Calculated properties

crystal	space group	functional	electron DOS mass mde [m_e]	Nc at 300 K [per cm³]	energy separation to the next conduction band of the same spin [eV]	hole density-of-states effective mass [m_e]	300 K effective density of valence-band states NV [per cm³]	spacing between the uppermost valence band and the next one of like spin [eV]
CsCeGeS4	P2_1/m	r²SCAN+rVV10	28	3.7e+21	0.01	22	2.6e+21	0.02